Simulation summary

DFT (PBEsol) predicts that S substituting for O (site 4 of 4) in CsBiNb2O7 (Pmc21) (3.57% S) has a computed largest gap near EF of 2.052 eV and a computed ε(lowest unoccupied) − ε(highest occupied) of 2.052 eV.